Compound  Method  Length of the breaking Ru-O bond in the transition state [Å]  Magnitude of the imaginary frequency at the transition state in the rigid-slab approximation [cm^-1]  net QTAIM charge on the adsorbate in the transition state [e]  Zero-point vibrational energy correction to the forward reaction barrier [eV]
breakdown of RuO$_{3}$(OH) already adsorbed on ruthenium (10-11) into RuO$_{3}$* and OH*  rev-vdW-DF2  3.02  229  -1.84  -0.06